formula & symmetry & system & functional & remark & result \\
\hline
AsIMg2 & R3m, rhombohedral & +3% strain applied along the [11-20] axis & DFT (PBEsol) & - & ΔE vs. the undeformed cell 2.920 meV per atom; uniaxial stress (tension positive) 0.992 GPa \\
Ba2NbO6Zr & P4/mmm, tetragonal & uniaxially strained by -4.5% along [001], zero transverse strain & PET-MAD-S 1.6 (machine-learned potential) & - & ΔE vs. the undeformed cell 34.06 meV per atom; uniaxial stress (tension positive) -18.49 GPa \\
CdO8W2Zn & P2, monoclinic & ε_biax = +0.8% in the (100) plane & DFT (PBEsol) & - & ΔE vs. the undeformed cell 0.848 meV per atom; average in-plane normal stress (+ tensile, − compressive) 1.617 GPa \\
ordered Zr0.25Ti0.75Si & Pm, monoclinic & under +1.5% shear between [001] and [010] & PET-OMat-S (machine-learned potential) & - & ΔE vs. the undeformed cell 1.518 meV per atom; shearing stress 2.058 GPa \\
alpha-quartz silicon(IV) oxide & - & ε_biax = -2.4% in the (0001) plane & non-SCC DFTB (tight binding) & - & ΔE vs. the undeformed cell 3.557 meV per atom; average in-plane normal stress (+ tensile, − compressive) -2.036 GPa \\
Cs2NO6P & Pm, monoclinic & ε_biax = +2% in the (100) plane & PET-MAD-S 1.6 (machine-learned potential) & doubtful: it relaxed to a cell whose proportions differ from the given one's by over 8% & ΔE vs. the undeformed cell 0.594 meV per atom; average in-plane normal stress (+ tensile, − compressive) 0.124 GPa \\
CsRbClI & P4mm & -1.2% biaxial strain in the (001) plane & DFT (PBEsol) & - & ΔE vs. the undeformed cell 1.412 meV per atom; average in-plane normal stress (+ tensile, − compressive) -0.385 GPa \\
ordered Hf0.75Zr0.25C & R-3m, rhombohedral & -2.25% strain applied along the [0001] axis & PET-OMat-S (machine-learned potential) & - & ΔE vs. the undeformed cell 7.440 meV per atom; uniaxial stress (tension positive) -8.461 GPa \\
AsGaTi6 & P-6m2, hexagonal & (0001) biaxial strain, ε∥ = +2%, ε⊥ = 0 & SevenNet-l3i5 (machine-learned potential) & - & ΔE vs. the undeformed cell 11.05 meV per atom; average in-plane normal stress (+ tensile, − compressive) 5.157 GPa \\
InN3ScY & I4mm, tetragonal & (100) biaxial strain, ε∥ = -3%, ε⊥ = 0 & MACE-MPA-0 (machine-learned potential) & - & ΔE vs. the undeformed cell 29.75 meV per atom; average in-plane normal stress (+ tensile, − compressive) -13.06 GPa \\
ordered Zr0.2Ti0.8N & R-3m, rhombohedral & uniaxially strained by +2% along [0001], zero transverse strain & PET-OMat-S (machine-learned potential) & - & ΔE vs. the undeformed cell 5.428 meV per atom; uniaxial stress (tension positive) 8.501 GPa \\
MgCdS2 & P3m1 & -1% uniaxial strain along [11-20] & CHGNet 0.3.0 (machine-learned potential) & - & ΔE vs. the undeformed cell 0.179 meV per atom; uniaxial stress (tension positive) -0.217 GPa \\